First-principles data

Within rev-vdW-DF2, splitting of chemisorbed Al(CH3)2Cl2 into adsorbed Al(CH3)2Cl and a chlorine adatom on Al-terminated Ni2Al3(10-11) is found to have an Al-Cl bond length in the transition state (breaking bond) of 3.06 Å, an absolute value of the transition-state imaginary frequency, frozen slab of 37 1/cm, a total net Bader charge of the adsorbed species in the TS geometry of -1.36 e and a change in forward activation energy on including zero-point energy of -0.01 eV.